Relaxed structures from a DFT study of P on Si's site at the threading edge (a-type) dislocation in SiC (P63mc)

They can include metastable forms and reference structures, such as a clean host or a free molecule. Learned potentials proposed many of the starting structures, and made any amorphous part.

The defect in the dipole's cell (C240PSi239, charge +2, net moment 1 μB), relaxed in r2SCAN:
480
Lattice="13.9724 -16.1839 0.0157 16.7774 16.1839 -0.0009 0 0 10.0766" pbc="T T T"
Si 3.009 -3.271 0.006
Si 8.903 -3.332 0.009
Si 11.85 -3.202 0.008
Si 9.947 -0.525 0.008
Si 12.961 -0.449 0.006
Si 16.021 -0.391 0.008
Si 4.05 2.11 0.011
Si 7.649 2.099 0.024
Si 10.848 2.243 0.005
Si 9.009 4.915 0.003
Si 21.186 5.201 0.01
Si 16.813 13.044 0
Si 4.808 -0.773 0.076
Si 7.114 -0.802 0.111
Si 19.17 -0.272 0.052
C 5.958 -3.474 1.849
C 22.588 2.469 1.844
C 19.723 2.579 1.849
C 14.844 -13.966 1.9
C 10.428 -11.254 1.889
C 13.496 -11.276 1.898
C 16.629 -11.31 1.909
C 8.997 -8.6 1.883
C 12.038 -8.608 1.892
C 15.117 -8.589 1.901
C 18.234 -8.561 1.908
C 21.332 -8.533 1.91
C 7.483 -6.014 1.876
C 10.503 -5.967 1.887
C 13.531 -5.906 1.896
C 16.618 -5.845 1.9
C 19.76 -5.719 1.912
C 22.892 -5.74 1.905
C 8.909 -3.368 1.884
C 3.022 -3.266 1.887
C 11.854 -3.226 1.896
C 14.888 -3.166 1.899
C 18.02 -3.058 1.903
C 24.609 -3.069 1.904
C 21.37 -2.91 1.892
C 7.301 -0.76 1.936
C 4.678 -0.681 1.927
C 1.834 -0.494 1.876
C 10.038 -0.546 1.887
C 12.978 -0.457 1.892
C 15.994 -0.392 1.897
C 26.516 -0.412 1.901
C 29.584 -0.445 1.898
C 23.401 -0.3 1.887
C 18.976 -0.145 1.885
C 4.106 2.099 1.897
C 7.506 2.059 1.905
C 10.777 2.214 1.895
C 28.513 2.249 1.892
C 13.881 2.298 1.885
C 25.491 2.304 1.881
C 16.853 2.395 1.866
C 5.82 4.819 1.895
C 8.978 4.891 1.902
C 12.102 4.977 1.893
C 15.157 5.037 1.883
C 24.193 5.02 1.877
C 18.152 5.108 1.874
C 21.181 5.128 1.881
C 22.723 7.643 1.877
C 10.467 7.681 1.893
C 13.561 7.701 1.887
C 16.61 7.717 1.882
C 19.651 7.688 1.879
C 21.2 10.212 1.874
C 18.176 10.328 1.883
C 12.052 10.393 1.887
C 15.136 10.378 1.885
C 16.816 13.03 1.887
C 13.761 13.064 1.887
Si 13.214 -14.86 2.527
Si 11.924 -12.161 2.525
Si 15.02 -12.184 2.525
Si 10.501 -9.492 2.524
Si 13.566 -9.495 2.527
Si 16.671 -9.493 2.527
Si 19.789 -9.507 2.527
Si 9 -6.861 2.523
Si 5.947 -6.82 2.521
Si 12.029 -6.84 2.525
Si 15.092 -6.789 2.526
Si 18.211 -6.714 2.528
Si 21.323 -6.676 2.531
Si 4.45 -4.251 2.515
Si 7.454 -4.296 2.515
Si 10.421 -4.215 2.522
Si 13.409 -4.122 2.525
Si 16.503 -4.041 2.526
Si 26.141 -4.005 2.532
Si 19.711 -3.851 2.537
Si 22.966 -3.92 2.534
Si 5.979 -1.773 2.511
Si 8.73 -1.623 2.522
Si 3.191 -1.505 2.534
Si 11.572 -1.442 2.521
Si 14.561 -1.381 2.515
Si 17.672 -1.274 2.505
Si 24.899 -1.302 2.534
Si 28.001 -1.348 2.532
Si 5.711 0.978 2.473
Si 9.282 1.175 2.506
Si 2.372 1.255 2.506
Si 12.435 1.319 2.514
Si 15.467 1.389 2.509
Si 26.931 1.358 2.526
Si 18.388 1.532 2.487
Si 23.941 1.452 2.52
Si 4.21 3.915 2.502
Si 7.42 3.897 2.502
Si 10.591 4.02 2.512
Si 13.678 4.092 2.515
Si 25.655 4.076 2.521
Si 16.693 4.164 2.51
Si 22.658 4.226 2.522
Si 19.672 4.296 2.522
Si 8.928 6.726 2.517
Si 12.033 6.782 2.517
Si 15.098 6.813 2.517
Si 18.126 6.846 2.519
Si 21.181 6.849 2.523
Si 24.233 6.764 2.522
Si 19.665 9.416 2.52
Si 10.479 9.501 2.517
Si 13.586 9.487 2.517
Si 16.639 9.473 2.519
Si 15.259 12.148 2.518
Si 18.269 12.079 2.521
Si 17.062 14.804 2.516
Si 21.785 -1.168 2.584
Si 21.115 1.772 2.623
C 5.957 -1.864 4.327
C 13.26 -14.867 4.426
C 11.943 -12.171 4.42
C 15.037 -12.187 4.425
C 10.507 -9.504 4.415
C 13.574 -9.502 4.422
C 16.677 -9.494 4.429
C 19.792 -9.518 4.436
C 9.001 -6.877 4.406
C 12.028 -6.852 4.416
C 5.943 -6.836 4.401
C 15.09 -6.794 4.426
C 18.216 -6.715 4.435
C 21.326 -6.68 4.438
C 4.442 -4.282 4.387
C 7.455 -4.329 4.391
C 10.417 -4.243 4.405
C 13.391 -4.136 4.419
C 16.491 -4.046 4.431
C 26.154 -4.007 4.434
C 22.966 -3.92 4.445
C 19.726 -3.827 4.444
C 8.754 -1.701 4.402
C 3.233 -1.528 4.408
C 11.528 -1.47 4.415
C 14.503 -1.407 4.411
C 28.052 -1.358 4.424
C 17.601 -1.319 4.396
C 24.958 -1.298 4.429
C 21.936 -1.235 4.397
C 5.658 1.058 4.417
C 9.259 1.175 4.423
C 2.409 1.258 4.417
C 12.385 1.307 4.419
C 26.976 1.347 4.419
C 15.411 1.379 4.414
C 23.986 1.43 4.403
C 18.314 1.558 4.399
C 21.144 1.629 4.387
C 4.214 3.925 4.412
C 7.412 3.87 4.416
C 10.578 4.008 4.416
C 13.66 4.077 4.415
C 25.666 4.06 4.414
C 16.676 4.154 4.408
C 22.67 4.199 4.407
C 19.666 4.255 4.4
C 8.922 6.713 4.42
C 12.027 6.772 4.417
C 15.093 6.803 4.412
C 18.124 6.829 4.403
C 21.177 6.829 4.4
C 24.234 6.751 4.406
C 19.662 9.399 4.398
C 10.478 9.495 4.421
C 13.59 9.481 4.415
C 16.645 9.463 4.407
C 15.28 12.138 4.41
C 18.285 12.067 4.4
C 17.113 14.788 4.411
Si 14.88 -13.971 5.048
Si 10.448 -11.259 5.045
Si 13.514 -11.283 5.045
Si 16.637 -11.316 5.042
Si 9.001 -8.605 5.043
Si 12.042 -8.616 5.044
Si 15.118 -8.597 5.045
Si 18.235 -8.577 5.047
Si 21.331 -8.553 5.049
Si 7.479 -6.031 5.042
Si 10.497 -5.983 5.044
Si 13.518 -5.919 5.044
Si 16.607 -5.859 5.047
Si 19.758 -5.746 5.048
Si 5.953 -3.521 5.046
Si 8.896 -3.424 5.049
Si 3.048 -3.282 5.035
Si 11.82 -3.245 5.043
Si 14.849 -3.185 5.045
Si 4.791 -0.7 5.002
Si 12.89 -0.469 5.049
Si 26.602 -0.417 5.044
Si 23.503 -0.306 5.015
Si 7.493 2.016 5.04
Si 4.109 2.112 5.024
Si 10.744 2.209 5.04
Si 28.558 2.242 5.047
Si 13.828 2.291 5.043
Si 25.537 2.297 5.044
Si 19.733 2.526 5.038
Si 22.609 2.453 5.019
Si 5.819 4.804 5.032
Si 8.965 4.865 5.029
Si 12.085 4.966 5.035
Si 15.137 5.033 5.039
Si 24.207 5.02 5.041
Si 18.147 5.099 5.04
Si 21.177 5.112 5.03
Si 22.719 7.635 5.04
Si 10.465 7.663 5.035
Si 13.56 7.695 5.037
Si 16.611 7.712 5.038
Si 19.649 7.682 5.038
Si 21.197 10.2 5.04
Si 18.187 10.322 5.036
Si 12.065 10.385 5.036
Si 15.151 10.371 5.037
Si 16.851 13.022 5.036
Si 13.8 13.057 5.035
Si 22.9 -5.765 5.053
Si 17.994 -3.084 5.053
Si 24.643 -3.074 5.05
Si 21.396 -2.945 5.074
Si 7.268 -1.024 5.098
Si 9.958 -0.563 5.064
Si 1.915 -0.503 5.057
Si 29.658 -0.452 5.053
Si 15.85 -0.376 5.05
Si 18.629 -0.07 5.125
Si 16.789 2.411 5.052
C 14.865 -13.968 6.942
C 13.503 -11.272 6.934
C 16.627 -11.308 6.937
C 10.437 -11.248 6.93
C 9.001 -8.585 6.923
C 12.039 -8.598 6.931
C 15.115 -8.587 6.938
C 18.234 -8.576 6.946
C 21.333 -8.545 6.948
C 7.484 -6.001 6.916
C 10.493 -5.95 6.925
C 13.521 -5.899 6.934
C 16.613 -5.849 6.943
C 19.751 -5.741 6.947
C 5.953 -3.499 6.906
C 8.871 -3.352 6.914
C 3.04 -3.28 6.904
C 11.816 -3.221 6.927
C 14.863 -3.165 6.934
C 18.005 -3.071 6.945
C 24.586 -3.04 6.946
C 5.132 -0.784 6.876
C 6.771 -0.808 6.89
C 2.033 -0.509 6.939
C 9.807 -0.549 6.941
C 12.873 -0.467 6.933
C 29.672 -0.452 6.94
C 15.918 -0.411 6.927
C 26.582 -0.419 6.933
C 18.986 -0.315 6.89
C 23.49 -0.284 6.927
C 4.107 2.115 6.927
C 7.584 2.091 6.938
C 10.795 2.23 6.935
C 28.54 2.246 6.936
C 13.876 2.296 6.933
C 25.518 2.305 6.93
C 16.866 2.371 6.932
C 22.623 2.504 6.915
C 19.752 2.572 6.901
C 5.83 4.798 6.934
C 8.994 4.903 6.925
C 12.108 4.988 6.927
C 15.164 5.037 6.925
C 24.197 5.042 6.919
C 18.163 5.114 6.917
C 21.187 5.167 6.898
C 10.468 7.688 6.93
C 13.565 7.71 6.927
C 16.615 7.725 6.92
C 19.649 7.707 6.912
C 22.723 7.667 6.915
C 21.196 10.222 6.912
C 18.182 10.337 6.915
C 12.049 10.408 6.93
C 15.144 10.387 6.924
C 16.845 13.032 6.919
C 13.774 13.069 6.924
C 22.878 -5.729 6.952
C 21.304 -2.871 6.966
Si 4.579 -2.492 7.546
P 22.307 0.871 7.53
Si 16.523 -13.11 7.571
Si 13.36 -13.048 7.569
Si 11.993 -10.367 7.565
Si 15.083 -10.39 7.566
Si 18.228 -10.433 7.568
Si 8.965 -10.316 7.565
Si 7.489 -7.711 7.563
Si 10.521 -7.705 7.564
Si 13.567 -7.691 7.565
Si 16.66 -7.674 7.567
Si 19.774 -7.616 7.569
Si 22.875 -7.589 7.572
Si 5.957 -5.181 7.563
Si 8.962 -5.096 7.567
Si 11.966 -5.007 7.563
Si 15.021 -4.969 7.565
Si 18.131 -4.895 7.566
Si 24.484 -4.858 7.568
Si 21.307 -4.788 7.574
Si 7.341 -2.546 7.569
Si 10.245 -2.331 7.565
Si 13.254 -2.259 7.563
Si 16.328 -2.206 7.565
Si 26.256 -2.19 7.568
Si 19.515 -2.093 7.56
Si 23.053 -2.09 7.573
Si 3.757 0.341 7.567
Si 8.087 0.338 7.587
Si 0.561 0.446 7.561
Si 11.229 0.454 7.571
Si 14.282 0.52 7.572
Si 28.21 0.482 7.571
Si 17.267 0.622 7.589
Si 25.172 0.557 7.574
Si 20.1 0.918 7.565
Si 5.839 2.927 7.571
Si 9.122 3.094 7.56
Si 12.272 3.197 7.562
Si 27.083 3.178 7.568
Si 15.309 3.268 7.568
Si 24.144 3.326 7.569
Si 18.25 3.394 7.563
Si 21.186 3.494 7.561
Si 7.387 5.773 7.555
Si 10.517 5.864 7.556
Si 13.609 5.924 7.558
Si 16.64 5.978 7.559
Si 19.659 5.999 7.56
Si 22.717 5.962 7.563
Si 21.19 8.514 7.56
Si 12.017 8.603 7.556
Si 15.097 8.616 7.557
Si 18.142 8.596 7.557
Si 19.728 11.161 7.556
Si 13.634 11.289 7.555
Si 16.704 11.265 7.555
Si 18.424 13.902 7.555
Si 15.382 13.96 7.554
C 8.952 -10.31 9.446
C 7.492 -7.698 9.442
C 5.961 -5.152 9.434
C 8.98 -5.079 9.449
C 4.522 -2.478 9.429
C 7.401 -2.504 9.435
C 3.566 0.369 9.436
C 8.289 0.377 9.443
C 20.423 0.887 9.419
C 22.052 0.862 9.367
C 15.364 3.276 9.447
C 24.101 3.326 9.433
C 18.298 3.389 9.427
C 21.2 3.528 9.419
C 16.656 5.98 9.443
C 19.664 6.01 9.438
C 22.719 5.973 9.438
C 21.194 8.522 9.44
C 15.096 8.622 9.449
C 18.139 8.601 9.444
C 19.714 11.166 9.445
C 16.687 11.274 9.449
C 18.372 13.914 9.446
C 15.331 13.968 9.449
C 14.431 -15.726 9.46
C 16.491 -13.101 9.473
C 13.318 -13.04 9.463
C 11.975 -10.361 9.457
C 15.07 -10.382 9.467
C 18.228 -10.43 9.475
C 10.522 -7.696 9.452
C 13.568 -7.68 9.461
C 16.665 -7.663 9.468
C 19.775 -7.597 9.476
C 22.876 -7.576 9.475
C 11.984 -4.988 9.458
C 15.041 -4.951 9.463
C 18.146 -4.874 9.468
C 24.473 -4.852 9.468
C 21.31 -4.77 9.477
C 10.299 -2.305 9.454
C 13.311 -2.239 9.459
C 16.385 -2.183 9.464
C 26.206 -2.184 9.467
C 19.574 -2.061 9.478
C 23.019 -2.08 9.47
C 11.348 0.475 9.452
C 14.397 0.531 9.458
C 25.029 0.55 9.461
C 28.121 0.487 9.463
C 17.457 0.608 9.452
C 5.843 2.888 9.468
C 9.159 3.111 9.467
C 12.32 3.211 9.458
C 27.035 3.184 9.452
C 7.39 5.78 9.462
C 10.531 5.877 9.46
C 13.628 5.932 9.452
C 12.018 8.61 9.454
C 13.616 11.297 9.451
Si 14.817 -13.962 10.087
Si 13.484 -11.264 10.085
Si 16.611 -11.303 10.088
Si 10.422 -11.236 10.082
Si 8.998 -8.57 10.081
Si 12.035 -8.589 10.083
Si 15.11 -8.581 10.084
Si 18.231 -8.573 10.086
Si 21.332 -8.54 10.088
Si 7.485 -5.975 10.081
Si 10.502 -5.939 10.082
Si 13.53 -5.888 10.082
Si 16.619 -5.841 10.082
Si 19.749 -5.744 10.088
Si 22.883 -5.736 10.082
Si 5.954 -3.434 10.064
Si 14.893 -3.151 10.082
Si 18.031 -3.058 10.08
Si 24.58 -3.054 10.082
Si 21.313 -2.914 10.068
Si 1.905 -0.497 10.069
Si 26.507 -0.409 10.088
Si 29.597 -0.442 10.088
Si 23.365 -0.302 10.077
Si 13.929 2.311 10.077
Si 25.474 2.318 10.081
Si 28.495 2.256 10.084
Si 16.925 2.386 10.069
Si 19.815 2.573 10.064
Si 22.575 2.552 10.057
Si 5.829 4.796 10.072
Si 12.128 5 10.077
Si 15.182 5.051 10.075
Si 18.182 5.126 10.075
Si 24.191 5.061 10.078
Si 10.476 7.693 10.074
Si 13.57 7.717 10.074
Si 16.618 7.733 10.076
Si 19.652 7.728 10.079
Si 22.728 7.686 10.079
Si 21.202 10.246 10.078
Si 18.173 10.344 10.077
Si 12.048 10.408 10.071
Si 15.137 10.394 10.074
Si 13.75 13.076 10.073

The defect in the dipole's cell (C240PSi239, charge +2, net moment 1 μB), relaxed in r2SCAN:
480
Lattice="13.9724 -16.1839 0.0157 16.7774 16.1839 -0.0009 0 0 10.0766" pbc="T T T"
Si 3.01 -3.27 0.006
Si 8.904 -3.333 0.009
Si 11.851 -3.202 0.008
Si 9.947 -0.526 0.008
Si 12.959 -0.449 0.007
Si 16.012 -0.391 0.011
Si 19.138 -0.267 0.038
Si 4.048 2.111 0.011
Si 7.647 2.099 0.024
Si 10.845 2.242 0.005
Si 9.008 4.915 0.003
Si 21.187 5.201 0.009
Si 4.809 -0.772 0.076
Si 7.116 -0.803 0.111
C 5.96 -3.473 1.849
C 19.729 2.575 1.839
C 14.843 -13.965 1.899
C 10.428 -11.254 1.888
C 13.496 -11.275 1.898
C 16.629 -11.309 1.908
C 8.998 -8.599 1.882
C 12.039 -8.607 1.892
C 15.118 -8.586 1.901
C 18.236 -8.56 1.908
C 21.333 -8.534 1.91
C 7.485 -6.013 1.875
C 10.506 -5.967 1.887
C 13.533 -5.905 1.896
C 16.621 -5.841 1.9
C 19.762 -5.718 1.912
C 22.895 -5.744 1.904
C 8.912 -3.37 1.884
C 3.024 -3.265 1.887
C 11.857 -3.226 1.897
C 14.891 -3.165 1.899
C 18.026 -3.052 1.905
C 24.613 -3.074 1.902
C 21.376 -2.914 1.891
C 7.307 -0.762 1.935
C 4.681 -0.678 1.927
C 1.835 -0.493 1.875
C 10.041 -0.547 1.887
C 12.98 -0.457 1.893
C 15.997 -0.391 1.901
C 26.518 -0.413 1.898
C 29.585 -0.445 1.897
C 23.408 -0.307 1.896
C 18.982 -0.133 1.871
C 4.104 2.101 1.897
C 7.503 2.059 1.905
C 10.775 2.213 1.896
C 28.512 2.249 1.891
C 13.881 2.298 1.886
C 25.489 2.302 1.879
C 16.852 2.399 1.867
C 22.593 2.475 1.855
C 5.82 4.82 1.895
C 8.977 4.89 1.903
C 12.102 4.976 1.893
C 15.157 5.037 1.883
C 24.195 5.021 1.874
C 18.155 5.107 1.876
C 21.182 5.129 1.88
C 22.724 7.643 1.876
C 10.468 7.678 1.893
C 13.563 7.7 1.887
C 16.611 7.717 1.882
C 19.652 7.689 1.879
C 21.201 10.213 1.874
C 18.178 10.329 1.882
C 12.055 10.39 1.887
C 15.138 10.377 1.885
C 16.818 13.031 1.886
C 13.763 13.062 1.886
Si 13.212 -14.86 2.527
Si 11.923 -12.161 2.525
Si 15.019 -12.183 2.524
Si 10.502 -9.492 2.524
Si 13.567 -9.494 2.526
Si 16.671 -9.492 2.527
Si 19.789 -9.507 2.527
Si 9.001 -6.861 2.522
Si 5.949 -6.82 2.521
Si 12.031 -6.84 2.525
Si 15.095 -6.786 2.526
Si 18.213 -6.712 2.528
Si 21.325 -6.677 2.531
Si 7.456 -4.296 2.515
Si 4.452 -4.249 2.514
Si 10.423 -4.216 2.522
Si 13.412 -4.121 2.525
Si 16.508 -4.037 2.526
Si 26.144 -4.008 2.531
Si 19.718 -3.85 2.538
Si 22.974 -3.924 2.534
Si 5.983 -1.771 2.511
Si 8.734 -1.626 2.521
Si 3.194 -1.503 2.534
Si 11.574 -1.442 2.521
Si 14.564 -1.38 2.516
Si 17.684 -1.266 2.504
Si 24.907 -1.307 2.535
Si 28.002 -1.349 2.53
Si 5.705 0.984 2.474
Si 9.279 1.172 2.507
Si 2.37 1.256 2.506
Si 12.434 1.318 2.514
Si 15.466 1.39 2.51
Si 23.942 1.449 2.526
Si 26.93 1.357 2.525
Si 18.388 1.537 2.479
Si 4.209 3.917 2.503
Si 7.419 3.897 2.502
Si 10.59 4.019 2.512
Si 13.677 4.092 2.515
Si 25.655 4.073 2.52
Si 16.693 4.166 2.51
Si 22.662 4.23 2.523
Si 19.677 4.295 2.519
Si 8.928 6.725 2.517
Si 12.034 6.781 2.518
Si 15.099 6.814 2.518
Si 18.128 6.847 2.52
Si 24.235 6.763 2.52
Si 21.183 6.85 2.522
Si 19.667 9.417 2.52
Si 10.481 9.498 2.517
Si 13.588 9.486 2.517
Si 16.642 9.474 2.519
Si 15.26 12.148 2.518
Si 18.271 12.08 2.521
Si 17.063 14.805 2.516
Si 21.811 -1.182 2.586
Si 21.121 1.772 2.623
C 5.959 -1.862 4.327
C 13.259 -14.866 4.425
C 11.943 -12.171 4.42
C 15.037 -12.186 4.424
C 10.508 -9.503 4.415
C 13.576 -9.5 4.422
C 16.678 -9.492 4.429
C 19.793 -9.518 4.436
C 9.003 -6.876 4.405
C 12.031 -6.851 4.416
C 5.944 -6.835 4.401
C 15.094 -6.79 4.426
C 18.218 -6.713 4.435
C 21.327 -6.681 4.438
C 4.444 -4.28 4.387
C 7.457 -4.329 4.391
C 10.42 -4.242 4.405
C 13.395 -4.134 4.42
C 16.498 -4.038 4.432
C 26.16 -4.013 4.432
C 22.971 -3.924 4.445
C 19.73 -3.828 4.444
C 8.758 -1.703 4.402
C 3.236 -1.526 4.408
C 11.531 -1.47 4.415
C 14.511 -1.405 4.412
C 28.056 -1.36 4.423
C 17.624 -1.307 4.405
C 24.969 -1.308 4.421
C 21.944 -1.242 4.397
C 5.656 1.06 4.417
C 9.259 1.174 4.424
C 2.409 1.26 4.417
C 12.385 1.307 4.42
C 26.976 1.345 4.418
C 15.412 1.381 4.414
C 23.986 1.425 4.407
C 18.313 1.571 4.393
C 21.143 1.618 4.39
C 4.214 3.926 4.412
C 7.411 3.87 4.417
C 10.578 4.008 4.417
C 13.66 4.077 4.415
C 25.666 4.058 4.414
C 16.676 4.157 4.408
C 22.669 4.202 4.4
C 19.669 4.252 4.405
C 8.922 6.712 4.42
C 12.029 6.77 4.417
C 15.095 6.802 4.412
C 18.126 6.828 4.404
C 21.178 6.83 4.399
C 24.236 6.752 4.405
C 19.664 9.4 4.398
C 10.481 9.492 4.421
C 13.594 9.478 4.414
C 16.648 9.462 4.407
C 15.283 12.136 4.409
C 18.287 12.067 4.4
C 17.115 14.788 4.411
Si 14.879 -13.971 5.048
Si 10.447 -11.26 5.044
Si 13.514 -11.282 5.044
Si 16.636 -11.315 5.042
Si 9.003 -8.604 5.043
Si 12.044 -8.616 5.044
Si 15.12 -8.595 5.045
Si 18.236 -8.576 5.047
Si 21.332 -8.554 5.049
Si 7.481 -6.031 5.041
Si 10.499 -5.983 5.044
Si 13.521 -5.918 5.045
Si 16.611 -5.854 5.047
Si 19.761 -5.746 5.047
Si 5.955 -3.52 5.045
Si 8.898 -3.425 5.049
Si 3.049 -3.28 5.034
Si 11.823 -3.245 5.044
Si 14.854 -3.182 5.045
Si 4.793 -0.699 5.002
Si 12.892 -0.468 5.049
Si 26.604 -0.42 5.043
Si 23.519 -0.318 5.025
Si 7.49 2.015 5.04
Si 4.107 2.113 5.024
Si 10.742 2.208 5.04
Si 28.557 2.241 5.047
Si 13.827 2.291 5.044
Si 25.534 2.294 5.046
Si 16.786 2.416 5.05
Si 19.739 2.524 5.028
Si 22.613 2.456 5.027
Si 5.818 4.804 5.032
Si 8.965 4.864 5.029
Si 12.085 4.966 5.036
Si 15.137 5.035 5.038
Si 24.207 5.02 5.041
Si 18.148 5.099 5.039
Si 21.183 5.113 5.03
Si 22.721 7.636 5.039
Si 10.466 7.662 5.035
Si 13.561 7.693 5.037
Si 16.613 7.711 5.037
Si 19.651 7.683 5.038
Si 21.199 10.201 5.039
Si 18.189 10.323 5.036
Si 12.069 10.381 5.037
Si 15.153 10.37 5.037
Si 16.853 13.022 5.036
Si 13.803 13.055 5.034
Si 22.904 -5.767 5.053
Si 18.005 -3.078 5.052
Si 24.652 -3.079 5.051
Si 21.402 -2.949 5.075
Si 7.272 -1.026 5.099
Si 9.96 -0.563 5.064
Si 1.916 -0.502 5.057
Si 29.658 -0.452 5.053
Si 15.857 -0.371 5.05
Si 18.659 -0.049 5.113
C 14.864 -13.967 6.942
C 13.503 -11.271 6.934
C 16.627 -11.306 6.937
C 10.437 -11.249 6.929
C 9.004 -8.582 6.922
C 12.04 -8.597 6.931
C 15.118 -8.584 6.938
C 18.235 -8.574 6.945
C 21.333 -8.546 6.948
C 7.485 -6.001 6.915
C 10.496 -5.949 6.925
C 13.524 -5.897 6.934
C 16.619 -5.84 6.943
C 19.753 -5.738 6.947
C 5.955 -3.499 6.906
C 8.872 -3.352 6.914
C 3.041 -3.279 6.904
C 11.818 -3.22 6.927
C 14.867 -3.163 6.935
C 24.596 -3.061 6.946
C 18.016 -3.05 6.945
C 5.133 -0.783 6.875
C 6.773 -0.807 6.889
C 9.808 -0.55 6.941
C 2.034 -0.509 6.939
C 12.874 -0.467 6.933
C 29.673 -0.452 6.94
C 15.921 -0.41 6.926
C 26.586 -0.422 6.933
C 19 -0.258 6.915
C 23.509 -0.334 6.905
C 4.106 2.116 6.928
C 7.583 2.091 6.938
C 10.794 2.229 6.935
C 28.538 2.246 6.935
C 13.875 2.296 6.933
C 25.514 2.301 6.931
C 16.863 2.374 6.931
C 19.754 2.538 6.921
C 22.62 2.543 6.893
C 5.83 4.799 6.934
C 8.993 4.902 6.925
C 12.109 4.987 6.928
C 15.164 5.036 6.925
C 18.169 5.106 6.916
C 24.203 5.051 6.918
C 21.176 5.169 6.898
C 10.469 7.685 6.93
C 13.567 7.707 6.927
C 16.618 7.722 6.92
C 19.648 7.709 6.913
C 22.722 7.667 6.914
C 21.197 10.223 6.912
C 18.183 10.337 6.915
C 12.054 10.399 6.93
C 15.148 10.384 6.923
C 16.847 13.033 6.919
C 13.778 13.066 6.923
C 22.881 -5.732 6.952
C 21.311 -2.872 6.967
Si 4.581 -2.491 7.546
P 20.136 0.924 7.537
Si 16.521 -13.11 7.571
Si 13.358 -13.048 7.568
Si 11.992 -10.368 7.565
Si 15.083 -10.389 7.566
Si 18.227 -10.432 7.568
Si 8.967 -10.313 7.564
Si 7.491 -7.712 7.562
Si 10.523 -7.704 7.564
Si 13.568 -7.69 7.565
Si 16.663 -7.67 7.567
Si 19.775 -7.616 7.569
Si 22.876 -7.591 7.572
Si 5.958 -5.181 7.563
Si 8.963 -5.097 7.567
Si 11.968 -5.006 7.564
Si 15.023 -4.966 7.565
Si 18.137 -4.887 7.567
Si 24.491 -4.866 7.568
Si 21.312 -4.788 7.574
Si 7.343 -2.546 7.569
Si 10.246 -2.332 7.565
Si 13.255 -2.259 7.563
Si 16.33 -2.202 7.566
Si 26.258 -2.195 7.566
Si 19.536 -2.092 7.567
Si 23.074 -2.09 7.567
Si 3.758 0.342 7.567
Si 8.087 0.338 7.587
Si 0.561 0.447 7.56
Si 11.228 0.454 7.571
Si 14.28 0.521 7.573
Si 25.158 0.543 7.566
Si 28.208 0.48 7.569
Si 17.253 0.632 7.593
Si 22.345 0.874 7.554
Si 5.837 2.927 7.571
Si 9.12 3.093 7.56
Si 12.269 3.197 7.563
Si 27.077 3.175 7.566
Si 15.304 3.27 7.568
Si 24.134 3.328 7.56
Si 18.241 3.392 7.571
Si 21.21 3.497 7.56
Si 7.386 5.773 7.555
Si 10.517 5.863 7.556
Si 13.609 5.923 7.558
Si 16.642 5.976 7.56
Si 19.659 6.002 7.561
Si 22.718 5.961 7.561
Si 21.19 8.515 7.559
Si 12.02 8.599 7.556
Si 15.099 8.614 7.557
Si 18.143 8.598 7.557
Si 19.73 11.162 7.556
Si 13.637 11.286 7.554
Si 16.706 11.265 7.555
Si 18.425 13.903 7.555
Si 15.383 13.96 7.553
C 8.951 -10.311 9.445
C 7.492 -7.698 9.441
C 5.962 -5.151 9.434
C 8.981 -5.079 9.449
C 4.524 -2.476 9.429
C 7.402 -2.504 9.434
C 3.566 0.37 9.436
C 8.29 0.378 9.443
C 20.389 0.894 9.367
C 22.02 0.853 9.414
C 15.359 3.276 9.447
C 24.091 3.322 9.431
C 18.287 3.393 9.428
C 21.198 3.528 9.419
C 16.655 5.98 9.443
C 19.663 6.011 9.438
C 22.718 5.973 9.437
C 21.195 8.523 9.44
C 15.096 8.621 9.449
C 18.139 8.602 9.444
C 19.715 11.167 9.445
C 16.687 11.274 9.448
C 18.373 13.914 9.446
C 15.331 13.968 9.448
C 14.43 -15.725 9.46
C 16.49 -13.099 9.473
C 13.316 -13.039 9.462
C 11.975 -10.361 9.457
C 15.071 -10.38 9.467
C 18.228 -10.428 9.475
C 10.523 -7.696 9.451
C 13.569 -7.679 9.461
C 16.666 -7.66 9.468
C 19.776 -7.596 9.476
C 22.877 -7.578 9.475
C 11.985 -4.988 9.458
C 15.043 -4.949 9.463
C 18.15 -4.869 9.469
C 24.476 -4.856 9.468
C 21.312 -4.771 9.477
C 10.301 -2.306 9.454
C 13.312 -2.239 9.46
C 16.386 -2.18 9.466
C 26.206 -2.186 9.466
C 19.576 -2.053 9.479
C 23.022 -2.086 9.469
C 11.348 0.475 9.452
C 14.393 0.531 9.459
C 25.014 0.547 9.46
C 28.117 0.487 9.461
C 17.442 0.611 9.451
C 5.843 2.889 9.468
C 9.158 3.111 9.467
C 12.318 3.211 9.458
C 27.031 3.182 9.451
C 7.389 5.78 9.462
C 10.531 5.876 9.46
C 13.627 5.931 9.452
C 12.019 8.607 9.454
C 13.617 11.295 9.45
Si 14.814 -13.961 10.086
Si 13.483 -11.264 10.085
Si 16.61 -11.302 10.088
Si 10.42 -11.237 10.081
Si 8.998 -8.571 10.08
Si 12.035 -8.59 10.082
Si 15.111 -8.579 10.084
Si 18.232 -8.572 10.086
Si 21.333 -8.54 10.088
Si 7.486 -5.976 10.081
Si 10.503 -5.94 10.082
Si 13.531 -5.888 10.082
Si 16.621 -5.838 10.082
Si 19.752 -5.743 10.088
Si 22.886 -5.737 10.082
Si 5.955 -3.433 10.064
Si 14.894 -3.151 10.083
Si 18.033 -3.055 10.081
Si 24.581 -3.056 10.08
Si 21.324 -2.915 10.067
Si 1.905 -0.496 10.068
Si 26.498 -0.409 10.085
Si 29.594 -0.442 10.087
Si 23.336 -0.304 10.085
Si 13.925 2.311 10.078
Si 25.465 2.315 10.077
Si 28.491 2.255 10.083
Si 16.916 2.388 10.072
Si 22.566 2.536 10.064
Si 19.805 2.589 10.056
Si 5.829 4.797 10.072
Si 12.127 4.999 10.077
Si 15.181 5.052 10.076
Si 18.18 5.131 10.076
Si 24.189 5.056 10.075
Si 10.477 7.691 10.074
Si 13.571 7.717 10.074
Si 16.619 7.735 10.076
Si 19.652 7.729 10.079
Si 22.729 7.685 10.078
Si 21.203 10.247 10.078
Si 18.174 10.346 10.077
Si 12.05 10.406 10.071
Si 15.138 10.394 10.074
Si 16.813 13.045 10.076
Si 13.75 13.076 10.072
